DFT results

formula; symmetry; case; functional; remark; result
monoclinic LaBiO2Se; P2_1/m, No. 11; -; r2SCAN+D4; -; formation energy -2.2 eV/atom
trigonal CaMg2P2O8; P-3, No. 147; -; BEEF-vdW; doubtful; hole mass (harmonic mean over directions) 4.329 m_e
InAl3N3P; P3m1; S substituting for P, 1 in 4; r2SCAN+SOC; -; density of states within about 0.4 eV of the Fermi level 0.062 states/eV per atom
tetragonal double perovskite Ba2YTaO6; -; calcium atom occupying an yttrium lattice site, 1 in 4; MACE-MPA-0 (machine-learned potential); -; substitution energy 2.7 eV